| Crystal | Space group | Case | Functional | Remark | Substitutional energy [eV] |
|---|---|---|---|---|---|
| RbPt₂Se₃ (rubidium platinum selenide) | R3̄m, no. 166 | Se-site S, 1/12 substitution | vdW-DF-C09 | doubtful: it includes the strain energy of another functional's geometry | -0.53 |